r²SCAN run on Sc3InN4 (Cmmm), C substituting for N (site 3 of 4), 1 in 16 (remark: doubtful: the moment doesn't fit the electron count, so bands are partly filled on this k-mesh) finished: theoretical largest energy gap near the Fermi level = 0.632 eV, theoretical gap between the highest occupied and lowest unoccupied levels = 0.000 eV